Calculated properties

A nanosheet of GeBi₂Te₄ (uniaxially strained by +2% along a shortest lattice vector) was studied in SCAN (remark: doubtful), where its ionisation energy equals 4.81 eV. A nanosheet of boron nitride (biaxial strain ε∥ = -1%) was studied in HSE06@PBE, where its ionisation energy equals 6.58 eV. Within GGA-PBEsol, a nanosheet of Mo₃S₅Te (biaxial strain ε∥ = +0.5%) (remark: doubtful) is found to have an ionisation energy of 5.30 eV. A nanosheet of copper(I) bromide was studied in rSCAN, where its ionisation energy equals 5.47 eV. Within r²SCAN, a sheet of Ge2PtS3Se3 (remark: doubtful) is found to have an ionisation energy of 5.77 eV. Within HSE06@PBE, a nanosheet of Hg₃Pb₂SiCl₁₈ is found to have an ionisation energy of 8.46 eV. Within RPBE, a nanosheet of ordered InSe₀.₅S₀.₅ (biaxial strain ε∥ = +3%) (remark: doubtful) is found to have an ionisation energy of 5.96 eV. Within HSEsol, a nanosheet of cobalt chloride (uniaxially strained in-plane by +0.5%, normal to a shortest lattice vector) is found to have an ionisation energy of 8.15 eV. A nanosheet of ordered SnS₀.₅Se₁.₅ was studied in GGA-PBEsol, where its ionisation energy equals 6.08 eV. A nanosheet of ordered GaTe₀.₅Se₀.₅ (biaxial strain ε∥ = -0.5%) was studied in GGA-PBE (remark: doubtful), where its ionisation energy equals 5.52 eV. A nanosheet of HfSn₃S₈ (biaxial strain ε∥ = -1%) was studied in GGA-PBE, where its ionisation energy equals 6.76 eV. A sheet of SnSSe was studied in HSE06+SOC (remark: doubtful), where its ionisation energy equals 6.80 eV. A nanosheet of GeBiInSe₄ was studied in GGA-PBE, where its ionisation energy equals 5.69 eV. A nanosheet of GeSnSSe₃ was studied in HSE (remark: doubtful), where its ionisation energy equals 6.44 eV. A nanosheet of tin monoxide was studied in GGA-PBEsol, where its ionisation energy equals 5.14 eV. A sheet of Ge2TeSe (+1% uniaxial strain along a shortest lattice vector) was studied in HSE06@PBE (remark: doubtful), where its ionisation energy equals 4.59 eV. A sheet of Bi2Te3 (-1% biaxial strain in its plane) was studied in MS2, where its ionisation energy equals 5.38 eV. Within GGA-PBE, a sheet of HfZrSe4 (+2.4% uniaxial strain in its plane, at right angles to a shortest lattice vector, other dimensions held) is found to have an ionisation energy of 5.52 eV. A nanosheet of GST124 was studied in PBE0@PBE (remark: doubtful), where its ionisation energy equals 5.55 eV. Within GGA-PBEsol, a nanosheet of ordered WS₁.₅Se₀.₅ (remark: doubtful) is found to have an ionisation energy of 5.35 eV. Within HSE06@PBE, a nanosheet of gallium telluride (uniaxially strained in-plane by +6%, normal to a shortest lattice vector, remaining dimensions unchanged) is found to have an ionisation energy of 5.56 eV. A nanosheet of Sn₃S₂Se₄ was studied in r2SCAN+rVV10 (remark: doubtful), where its ionisation energy equals 6.27 eV. A nanosheet of PbFI (biaxial strain ε∥ = +0.75%) was studied in HSE, where its ionisation energy equals 7.25 eV. Within GGA-PBE, a nanosheet of SnSb₂S₂Te₂ (biaxial strain ε∥ = +1%) (remark: doubtful: the k-points may have missed a band edge, or a crossing of bands) is found to have an ionisation energy of 5.19 eV. A nanosheet of ScSbTe₃ was studied in r²SCAN, where its ionisation energy equals 5.44 eV. A sheet of HgTaSeS2 was studied in GGA-PBEsol, where its ionisation energy equals 6.07 eV. A nanosheet of zirconium diselenide was studied in rev-vdW-DF2, where its ionisation energy equals 5.63 eV. Within r²SCAN, a sheet of SnCdBi4Te8 (remark: doubtful) is found to have an ionisation energy of 5.52 eV. Within GGA-PBE, a sheet of WSeS (remark: doubtful) is found to have an ionisation energy of 5.23 eV. Within GGA-PBEsol, a nanosheet of AuHO₂ (uniaxially strained by -0.75% along a shortest lattice vector) (remark: doubtful) is found to have an ionisation energy of 6.45 eV. A nanosheet of SnZrS₄ was studied in GGA-PBEsol, where its ionisation energy equals 6.50 eV. A sheet of Bi2Se2Te (-0.8% biaxial strain in its plane) was studied in RPBE+D3, where its ionisation energy equals 5.83 eV.